Computed values

Q: What does HSE06 on r²SCAN geometries give for an O atom (neighbours Ga at 1.85 Å (which has 4 O), Ga at 1.86 Å (3 O), In at 2.22 Å (5 O); 3.1 Å from the defect) at an O vacancy (charge +1; the missing O was bonded to 2 In and 1 Ga; nearest metals Ga at 1.8 Å, In at 2.4 Å, In at 3.0 Å, Zn at 3.1 Å and In at 3.4 Å) in InGaZnO4 (amorphous, low density, 5.53 g/cm³) (remark: a learned potential made the glass; it may ionize in a larger cell; this form is never the stable one in HSE06)?
A: The s-orbital spin population in the atom's PAW sphere is 0.009 electrons and the on-site p spin magnetisation within the PAW radius is 0.029 electrons.